{"formula": "Ba2CaTi3O9", "sg": "Amm2", "xc": "GGA-PBEsol", "CBM effective mass [m_e]": 0.79}
{"formula": "AuGaSeTe", "sg": "R3m", "xc": "r2SCAN+D3(BJ)", "density [g/cm^3]": 7.758, "average nearest-neighbor distance [Å]": 2.520, "lattice parameter along the a axis [Å]": 3.780, "unit cell dimension c [Å]": 24.56, "average Au-site bond length (4 nearest neighbors) [Å]": 2.642}